First-principles data

MACE-MPA-0 (machine-learned potential) predicts that Pb3Sn3SeTe5 (No. 10) has a heat of formation of -0.39 eV atom⁻¹. r2SCAN meta-GGA predicts that As_i^{×} in La4AsTe7 (No. 115) (periodic cell with 24 atoms) (remark: doubtful: the cell's symmetry or starting geometry may have kept it from a lower structure) has a maximum atomic displacement in the host lattice of 0.335 Å.